Computed values

compound	symmetry	system	method	remark	VBM depth below vacuum [eV]
Bi2NiGaO6(0001) surface	R3, rhombohedral	outermost layer Ni, subsurface 3 O, from the bulk band edges	HSE06 hybrid DFT	-	5.02
Rb2MoS4	Pnma	(100) surface, ending in RbS2 over S, half a plane of Mo and Rb, from the bulk band edges	r2SCAN+rVV10	-	5.86
CdAl4Sb4S	R3m	(01-120) surface, ending in Al4Sb4 over CdS, from the bulk band edges	r2SCAN+rVV10	-	4.93
Ti2Pt2GaSb(112) surface	I-42d, tetragonal	outermost layer Ti, subsurface Ti and 2 Pt, from the bulk band edges	r2SCAN meta-GGA	-	3.87
La3VO5(OH)3(121) surface	P2_1/m, monoclinic	outermost layer H (out of VO2H), subsurface O (out of O2H), OH (out of O2H), 4 O, VO2 (out of VO2H) and 3 La, from the bulk band edges	r2SCAN+U	-	3.79
GeF3(210) surface	Fm-3m, cubic	outermost layer F, subsurface F and Ge2F2, from the bulk band edges	r2SCAN meta-GGA	-	8.35
Pr6RuBr10	P-1	(010) surface, ending in Br over Br and Pr, from the bulk band edges	r2SCAN+rVV10	4f levels left out	3.99
SrCaSi(100) surface	Pnma, orthorhombic	outermost layer Sr, subsurface Ca, from the bulk band edges	r2SCAN meta-GGA	-	2.25
ordered GeTe0.8S0.2(010) surface	Imm2, orthorhombic	outermost layer Ge, subsurface Te, from the bulk band edges	r2SCAN+rVV10	-	4.35
β-SbO2	C2/c	(11-1) surface, ending in O (out of SbO) over Sb (out of SbO) and O, from the bulk band edges	r2SCAN meta-GGA	-	6.46
kesterite Cu2BeSnSe4(103) surface	-	outermost layer Sn, subsurface Se, from the bulk band edges	r2SCAN meta-GGA	-	4.97
chalcopyrite ZnGeSb2	I-42d	(101) surface, ending in half a plane of Sb over Zn, Sb and Ge, from the bulk band edges	HSE06 hybrid DFT	-	4.32